First-principles data

compound & space group & theory & shortest Li–As bond length [Å] & smallest lithium–lithium separation d$_{min}$ [Å] & shortest Ce–As bond length [Å] \\
\hline
lithium cerium arsenide Li$_3$CeAs$_2$ & P$\bar{3}$m1, No. 164 & r2SCAN & 2.59 & 2.68 & 3.08 \\